Formula, Space group, System, Functional, Remark, Result
intermetallic Ta2Ni3Zn, P6_3/mmc, "vanadium-for-tantalum substitution, 1 out of 12", PBEsol, -, substitutional energy 0.4 eV
MgZnPbMnO6, R3, -, HLE16, -, CBM effective mass 1.83 mₑ
TiMo2S5Se, Cm, -, rVV10, -, enthalpy of formation -1.0 eV per atom
ZrPtSSe3, Cm, "atomically thin sheet, 1-layer-thick film", HSE06+D3, -, cleaving energy 0.3 J/m^2
Al2BiSbO8, Cmmm, "neutral aluminum vacancy, 24-atom simulation cell, with respect to the elemental phases", PBEsol, -, formation energy E_f 13.1 eV
hafnium titanium molybdenum nitride (HfTi2MoN4), P-3m1, -, PET-OMAD-S (machine-learned potential), without LO-TO splitting, maximum zone-center phonon frequency (no LO-TO splitting) 591 cm-1
yttrium nickel boride (YNi5B2), Immm, -, SOGGA11, -, DOS within ~0.4 eV of EF 0.553 states/eV per atom
Tl2CdGeS4, I-42m, "(001) slab, film 13.0 angstroms in thickness", PBEsol, -, work function 5.4 eV